crystal	case	method	remark	result
an O vacancy with added N near the interface of amorphous Al2O3 on amorphous InGa3Zn2O8	2.6 Å into the amorphous InGa3Zn2O8 from interface 1	DFT-HSE06	one site in one model	net spin polarization N↑ − N↓ in charge state -1 0.00 Bohr magnetons; closest-neighbor bond length of the N atom, to Ga, charge state -1 1.872 Å; atomic charge of N in the intrinsic atomic orbital basis, charge state -1 -1.23 e
substitutional nitrogen (N_O) with additional hydrogen near the a-HfO2/a-InGaZn4O7 heterointerface	at a depth of 2.7 Å in amorphous InGaZn4O7 from interface 1	DFT-HSE06	one site in one model; the passivant doesn't stay bonded at the defect; its depth differs with its charge	net spin polarization N↑ − N↓ in charge state +2 0.00 Bohr magnetons